[DFT-r2SCAN] orthorhombic V2CaO6 [C222]: effective hole mass parallel to a = 1.7 m0, hole effective mass along the c axis = 19 m0, hole effective mass along the b axis = 21 m0